Computed values

At the LDA level, In3GaS4 [P3m1] shows a hole eff. mass (directional harmonic avg.) of 0.210 mₑ.
According to GGA-PBEsol, ScGaAl2O6 [R3, #146] has a hole eff. mass (directional harmonic avg.) of 1.628 mₑ.
At the PBE+D3(BJ) level, WMoSSe3 [Cm, #8] ((100) in-plane biaxial strain of -1.6%) shows a hole eff. mass (directional harmonic avg.) of 0.965 mₑ, a strain energy Es of 7.681 meV/atom and a mean in-plane normal stress in the tension-positive convention of -4.103 GPa.
At the GGA-PBEsol level, SnSiO4 [P21, #4] (uniaxial strain ε = +3.6% along [100]) shows a hole eff. mass (directional harmonic avg.) of 4.465 mₑ, a strain energy Es of 1.212 meV/atom and a uniaxial stress (tension positive) of 1.056 GPa.
At the PBE+D3(BJ) level, PbHgSeTe [P63mc, #186] shows a hole eff. mass (directional harmonic avg.) of 0.528 mₑ.
According to LDA, ScAlB2N4 [P3m1, #156] has a hole eff. mass (directional harmonic avg.) of 0.750 mₑ.
According to PBE+D3(BJ), SnGe3O8 [Immm, #71] (uniaxial strain ε = +1.6% along [010]) has a hole eff. mass (directional harmonic avg.) of 1.374 mₑ.
At the r2SCAN+rVV10 level, Ba2ZrTiO6 [P4/mmm, #123] (uniaxial strain ε = +2% along [001]) (remark: doubtful) shows a hole eff. mass (directional harmonic avg.) of 1.424 mₑ.
According to SCAN, an isolated sheet of GeBi2Te4 (+2% uniaxial strain along the shortest lattice vector) has a hole eff. mass (directional harmonic avg.) of 0.528 mₑ.
Experimentally, PbTiO3 (Pm-3m) has a C11 of 234 GPa (cubic paraelectric, 783 K). Experimentally, PbTiO3 (P4mm) has a Young's modulus of 81 GPa (298 K). At the GGA-PBE level, cubic lead(II) titanate [Pm-3m, #221] shows a hole eff. mass (directional harmonic avg.) of 0.448 mₑ, a Hill shear modulus of 91.02 GPa, a Young's modulus E in the Hill approximation of 232.2 GPa, an elastic stiffness coefficient c11 of 282.5 GPa and an elastic stiffness coefficient c12 of 117.4 GPa.
At the r²SCAN level, CdZnTe2 [P-4m2, #115] shows a hole eff. mass (directional harmonic avg.) of 0.216 mₑ.
At the TPSS level, tausonite (strontium titanium trioxide) (at 2 GPa) (remark: doubtful) shows a hole eff. mass (directional harmonic avg.) of 1.124 mₑ.
According to GGA-PBEsol, Al2Ga2P3As [Pm, #6] (uniaxial strain ε = +0.8% along [100]) has a hole eff. mass (directional harmonic avg.) of 0.293 mₑ, a strain energy Es of 0.618 meV/atom and a uniaxial stress (tension positive) of 1.256 GPa.
At the GFN1-xTB (tight binding) level, SnSi5C6 [P3m1, #156] shows a hole eff. mass (directional harmonic avg.) of 1.193 mₑ, a Hill shear modulus of 124.3 GPa, a Young's modulus E in the Hill approximation of 309.1 GPa, an elastic stiffness coefficient c11 of 397.9 GPa and an elastic stiffness coefficient c12 of 129.0 GPa.
At the LDA (VWN) level, GeBi3SbTe7 [P3m1, #156] (at 2 GPa) (remark: doubtful: the gap is so narrow that the bands may be inverted) shows a hole eff. mass (directional harmonic avg.) of 0.041 mₑ.
According to rVV10, SnGe4STe4 [R3m, #160] has a hole eff. mass (directional harmonic avg.) of 0.287 mₑ.
At the GGA-PBE level, Ge3SiO8 [P2/m, #10] ((100) biaxial strain, ε∥ = +2%, ε⊥ = 0) shows a hole eff. mass (directional harmonic avg.) of 1.464 mₑ, a strain energy Es of 12.63 meV/atom and a mean in-plane normal stress in the tension-positive convention of 10.77 GPa.
At the rSCAN level, Ge2AlTaO6 [P4/mmm, #123] (remark: doubtful) shows a hole eff. mass (directional harmonic avg.) of 1.624 mₑ.
According to GGA-PBEsol, ferroelectric orthorhombic hafnium(IV) oxide (applied [100]–[010] shear of +1.5%) has a hole eff. mass (directional harmonic avg.) of 1.942 mₑ, a strain energy Es of 1.049 meV/atom and a shear stress τ of 2.050 GPa.
At the GGA-PBEsol level, high quartz (silicon(IV) oxide) (uniaxial strain ε = +1% along [0001]) (remark: doubtful) shows a hole eff. mass (directional harmonic avg.) of 2.624 mₑ.
At the r2SCAN+SOC level, YInF6 [P4/mmm] (-1.5% biaxial strain in the (110) plane) (remark: doubtful) shows a hole eff. mass (directional harmonic avg.) of 3.430 mₑ.
According to PBE+D3, Cs2NaAuCl6 [I4/mmm, #139] (at 1.5 GPa) (remark: doubtful) has a hole eff. mass (directional harmonic avg.) of 3.879 mₑ.
According to GGA-PBE, matlockite-type SrFCl ((001) in-plane biaxial strain of +2.4%) (remark: doubtful) has a hole eff. mass (directional harmonic avg.) of 1.655 mₑ.
At the vdW-DF-C09 level, WO3 [Pm-3m] (-2% uniaxial strain along [110]) shows a hole eff. mass (directional harmonic avg.) of 1.617 mₑ, a strain energy Es of 3.889 meV/atom and a uniaxial stress (tension positive) of -4.461 GPa.
According to GGA-PBE, Ag2La2Si3O10 [I4/mmm, #139] has a hole eff. mass (directional harmonic avg.) of 1.957 mₑ.
According to PBE+D3, thortveitite-type indium pyrosilicate (uniaxial strain ε = -2.4% along [100]) (remark: doubtful) has a hole eff. mass (directional harmonic avg.) of 2.157 mₑ.
According to GGA-PBEsol, GeTi3O8 [P312, #149] (uniaxial strain ε = -3% along [0001]) (remark: doubtful) has a hole eff. mass (directional harmonic avg.) of 1.833 mₑ.
According to GGA-PBEsol, InAl5P2As4 [Pmm2, #25] has a hole eff. mass (directional harmonic avg.) of 0.247 mₑ.
According to r²SCAN, Rb3NbO8 [I-42m, #121] (remark: doubtful) has a hole eff. mass (directional harmonic avg.) of 4.456 mₑ.
According to GGA-PBEsol, Mg3PSb [P3m1, #156] (remark: doubtful) has a hole eff. mass (directional harmonic avg.) of 0.249 mₑ.
At the r²SCAN level, K6O2BrI [P4/mmm, #123] shows a hole eff. mass (directional harmonic avg.) of 1.446 mₑ.
At the GGA-PBE level, ScAl3O6 [P-3m1, #164] (at 4 GPa) shows a hole eff. mass (directional harmonic avg.) of 0.819 mₑ.